Simulation summary

crystal	space group	functional	result
K<sub>3</sub>AuSe<sub>13</sub>	No. 13	r2SCAN+rVV10	distance to the next valence band 0.01 eV
Ca<sub>2</sub>Pd<sub>4</sub>Si<sub>3</sub>	No. 64	r2SCAN	states at the Fermi level 0.43 per eV per atom
Ba<sub>4</sub>In<sub>3</sub>Ge	No. 25	r2SCAN	plasma frequency 0.52 eV; rms Fermi velocity 1.63 ×10⁵ m/s; resistivity times mean free path 369 ×10⁻¹⁶ Ω m²; lowest plasma frequency 0.32 eV; highest plasma frequency 0.73 eV; resistivity times mean free path along best axis 228 ×10⁻¹⁶ Ω m²
TiNbMnCo	No. 99	r2SCAN	electrons per atom (filled shells, Co 3d) 7.8; band centre from the Fermi level (filled shells, Co 3d) -2.56 eV
Pd<sub>5</sub>Ga<sub>2</sub>Sn	No. 140	r2SCAN	colour CIELAB (L*) 81; colour CIELAB (a*) -3; colour CIELAB (b*) 4; colour CIELAB (C*) 5
C<sub>10</sub>H<sub>8</sub>F<sub>3</sub>LiN<sub>4</sub>O	No. 2	r2SCAN+rVV10	bulk modulus 15 GPa
C<sub>10</sub>H<sub>6</sub>I<sub>2</sub>	No. 9	r2SCAN+rVV10	energy above hull 269 meV/atom; cohesive energy 5.06 eV/atom; density 2.61 g/cm³; formation energy with spin-orbit coupling 0.164 eV/atom
La2CoFeO6	R-3	r2SCAN+U shifted to the HSE06 gap	refractive index at 589 nm (across c) 2.49; refractive index at 589 nm (along c) 2.44
Rb<sub>2</sub>AgVS<sub>4</sub>	No. 70	r2SCAN+rVV10	electron density of states mass 5.5 m_e; effective density of conduction states at 300 K 3.2e+20 per cm³; distance to the next conduction band 0.00 eV; hole mass 1.5 m_e; hole density of states mass 2.8 m_e; effective density of valence states at 300 K 1.2e+20 per cm³
Na<sub>2</sub>IrH<sub>5</sub>	No. 62	r2SCAN	cohesive energy with spin-orbit coupling 2.92 eV/atom
CsK<sub>2</sub>TaTe<sub>4</sub>	No. 121	r2SCAN+rVV10	volume 40.8 Å³/atom
Zr<sub>2</sub>CoIr	No. 38	r2SCAN	mean Bader charge (Zr) 1.54 e; mean Bader charge (Co) -1.13 e; mean Bader charge (Ir) -1.96 e
MgGa<sub>2</sub>Te<sub>4</sub>	No. 166	r2SCAN + SOC	r2SCAN gap with the coupling 0.06 eV
CrV<sub>16</sub>O<sub>41</sub>	No. 25	r2SCAN+U+rVV10	magnetic moment 0.07 μB/atom
Y<sub>4</sub>Ge<sub>5</sub>Si<sub>2</sub>	No. 10	r2SCAN	shear modulus 47.1 GPa; Young's modulus 119 GPa; Poisson ratio 0.26; density 5.61 g/cm³; hydrostatic bulk modulus 82.1 GPa; universal anisotropy index 0.42
Pd<sub>5</sub>In<sub>6</sub>	No. 71	r2SCAN	calculated band gap 0.00 eV
C<sub>15</sub>H<sub>19</sub>NO<sub>5</sub>	No. 2	r2SCAN+rVV10	electrons per atom (filled shells, N 2p) 1.9; band centre from the valence band top (filled shells, N 2p) -7.67 eV
FeVSe<sub>4</sub>	No. 8	r2SCAN+rVV10	elastic constant (C11) 34.4 GPa; elastic constant (C12) 31.2 GPa; elastic constant (C13) 25.2 GPa; elastic constant (C22) 102 GPa; elastic constant (C23) 23.2 GPa; elastic constant (C33) 99.4 GPa
ScPdSn	No. 189	r2SCAN	wavelength (dip in reflectance) 620 nm; reflectance (dip in reflectance) 50 %
CsRuP<sub>4</sub>O<sub>12</sub>	No. 4	r2SCAN	nearest neighbours (P–O) 1.46 Å; nearest neighbours (Ru–O) 2.02 Å; nearest neighbours (Cs–O) 2.96 Å
Sr<sub>3</sub>Pt<sub>4</sub>Ga<sub>2</sub>	No. 12	r2SCAN	mean Bader basin volume (Sr) 18.2 Å³; mean Bader basin volume (Pt) 29.1 Å³; mean Bader basin volume (Ga) 16.3 Å³
MnNb<sub>2</sub>Se<sub>6</sub>	No. 12	r2SCAN+rVV10	volume 22.3 Å³/atom
Sr<sub>2</sub>Ni<sub>4</sub>Ga<sub>3</sub>Si	No. 115	r2SCAN	interband ε2 (3 eV) 6.9; interband ε2 (5 eV) 5.7
Ti3TeCl7	P3m1	r2SCAN+U+rVV10	electrons per atom (filled shells, Ti 3d) 2.5; band centre from the valence band top (filled shells, Ti 3d) -2.41 eV; electrons per atom (filled shells, Te 5s) 1.8; band centre from the valence band top (filled shells, Te 5s) -10.14 eV; electrons per atom (filled shells, Te 5p) 4.4; band centre from the valence band top (filled shells, Te 5p) -1.36 eV